TmMnO3 (P63cm) | PBE+U | lattice constant a: 6.128 Å | lattice constant c: 11.47 Å [experiment: a = 6.062, c = 11.4 Å (hexagonal, LuMnO3 type, 298 K, cooled from 1100 °C, X-ray diffraction)]